{"formula": "MgPtGa", "sg": "P6̄2m, no. 189", "xc": "MACE-MPA-0 (machine-learned potential)", "ΔE (vs. I4mm phase) [meV per atom]": -115.0}
{"formula": "TiNbSb", "sg": "Pnma", "xc": "WC", "remark": "doubtful: it includes the strain energy of another functional's geometry", "ΔE (vs. I4mm phase) [meV per atom]": -15.75}